Simulation summary

According to DFT-PBEsol, the band of the Ir-O stretch of O bonded to Ir and Ru (2 modes per cell) at the reacting site after the step RuO4 → RuO3* + O* on uncovered (111) face of iridium (supercell cross-section 1.0 nm²) (remark: such values missed their lab check in r2SCAN+rVV10; the product may have lower forms) has an intensity-weighted average harmonic wavenumber of 481 cm⁻¹. At the DFT (r2SCAN) level, Cr on Ti's site in TiSi2 in Fddd (rich limits set by the pure elements or spontaneous vacancies, ignoring other compounds) (remark: not checked against measurements) shows a solution energy of Cr under Ti-rich conditions, relative to bulk Cr of 1.29 eV and a solution energy of Cr under Si-rich conditions, relative to bulk Cr of -0.30 eV.